Calculated properties

Formula	Symmetry	Case	Method	Defect formation energy [eV]
RbVN2	Fd-3m	neutral N vacancy, 32-atom cell, from the pure elements	r2SCAN+D3(BJ)	2.87